WSSe bilayer sliding from AbA BcB to AbA CaC stacking, lower layer S-W-Se and upper layer Se-W-S from the bottom, under 4 GPa of vertical compressive stress, atomic planes lettered upward, capitals mark anions by rev-vdW-DF2 (remark: the same calculation in r2SCAN+rVV10 missed its lab check; sensitive to the choice of valence shells) -> shear soliton width (Frenkel-Kontorova model) 2.68 nm
MoSSe bilayer sliding from AbA BcB to AbA CaC stacking, lower layer Se-Mo-S and upper layer S-Mo-Se from the bottom, under 2 GPa of vertical compressive stress, atomic planes lettered upward, capitals mark anions by r²SCAN+rVV10 (remark: this method missed its lab check) -> shear soliton width (Frenkel-Kontorova model) 3.01 nm